{"formula": "Sr₂SiGeN₄", "sg": "I4̄", "xc": "RPA@r²SCAN", "energy of mixing from SrGeN2 and SrSiN2 in the I-42d structure [meV/atom]": 4.290}